DFT results

monoclinic cesium actinium uranium sulfide (Cs₂Ac₂US₆) in C2/m, #12 by r²SCAN+rVV10 -> site-resolved magnetic moment (U) 1.90 Bohr magnetons
triclinic lithium chromium oxide (Li₆Cr₂O₇) in P1̄, #2 by r²SCAN+U -> formation energy -2.2 eV/atom
orthorhombic Hf₄BC₂ in Cmcm, #63 by DFT-r2SCAN -> minimum hafnium–carbon bond distance d_min 2.23 Å, minimum hafnium–boron bond distance d_min 2.40 Å
monoclinic CaAl₂(NH₂)₈ in Pc, #7 by r²SCAN+rVV10 -> m_dh* 5.9 m₀, N_V (300 K) 3.6e+20 cm⁻³, valence-band separation E_v1 − E_v2 0.00 eV
orthorhombic Y-Ni-Pt compound YNiPt in Imma, #74 by DFT-r2SCAN -> volume per atom 17 Å^3/atom
Mn5Rh6Sn in Immm by DFT-r2SCAN -> DOS at the Fermi level 0.43 per eV per atom
MoO3·H2O in P-1 by r²SCAN+rVV10 -> formation energy -1.6 eV/atom [measured: formation enthalpy = -250 kcal/mol for H2MoO4, or -1.549 eV/atom (white, 298 K)]
AlWO4 in C2/m by r²SCAN+U -> shear modulus of elasticity 153 GPa, Young's modulus 385 GPa, Poisson ratio 0.26, crystal density 7.67 g/cm³, bulk modulus under hydrostatic loading 263 GPa, universal anisotropy 0.83 [measured: density = 7.69 g/cm³ (single crystal)]
PbWO3(SeO3) in P-1 by r²SCAN shifted to the HSE06 gap -> lowest photon energy with direct absorption coefficient α_dir ≥ 1 μm⁻¹ 4.05 eV, calculated offset of the absorption onset above the band gap 0.20 eV, lowest photon energy with direct absorption coefficient α_dir ≥ 10 μm⁻¹ 4.49 eV, linear absorption coefficient (direct transitions, 589 nm) 0.00 per μm, ideal PCE at 0.5 μm absorber thickness (direct transitions only) 0.0 %
hexagonal yttrium molybdenum antimonide (Y₆MoSb₂) in P6̄2m, #189 by DFT-r2SCAN -> total magnon bandwidth W_mag 129 meV
tetragonal Fe-Pd-Pt compound FePdPt₆ in P4/mmm, #123 by DFT-r2SCAN -> calculated band gap 0.0 eV
rhombohedral Ti(SeO₃)₂ in R3, #146 by r²SCAN+rVV10 -> single-crystal elastic constant C15 -0.4 GPa